AgPd$_2$Sb (space group Fm-3m) by rVV10 -> DOS within ~0.2 eV of E$_F$ 0.381 states/eV per atom, mean magnitude of the group velocity on the Fermi surface 7.588 10⁵ m/s
In$_2$ZnLaAg (space group I4mm), using the MgLaZnIn$_2$ cell parameters by DFT-PBEsol -> DOS within ~0.2 eV of E$_F$ 0.533 states/eV per atom, Drude plasma energy ħω_p averaged over directions 4.829 eV, bare in-plane plasma frequency ω$_p$,ab 5.115 eV, ħω_p,c 4.199 eV, direction-averaged ρλ 13.71 10⁻¹⁶ Ω m², in-plane ρλ product 12.48 10⁻¹⁶ Ω m²
MoYRa$_2$O$_6$ (space group Fm-3m) by PBEsol+SOC -> DOS within ~0.2 eV of E$_F$ 0.351 states/eV per atom
Ru5Cu3 (space group P-6m2) by SCAN -> DOS within ~0.2 eV of E$_F$ 0.680 states/eV per atom
YPd (space group Cmcm) by HSEsol -> DOS within ~0.2 eV of E$_F$ 0.522 states/eV per atom, mean magnitude of the group velocity on the Fermi surface 5.606 10⁵ m/s
Pd$_5$Ti$_3$ (space group P4/mmm), ε$_{biax}$ = +1.5% in the (001) plane by HISS -> DOS within ~0.2 eV of E$_F$ 0.380 states/eV per atom, strain energy 5.612 meV atom⁻¹, direction-averaged in-plane stress σ$_{ip}$ (positive for tension) 3.897 GPa
NiCu2 (space group C2/m), on the lattice of PtCu2 by vdW-DF3-opt2 (remark: doubtful: the average over energy may be far from the value at the Fermi level itself, and can even change the other way) -> DOS within ~0.2 eV of E$_F$ 0.908 states/eV per atom
AuZnBa$_2$ (space group P3m1) by DFT (LDA) -> DOS within ~0.2 eV of E$_F$ 1.070 states/eV per atom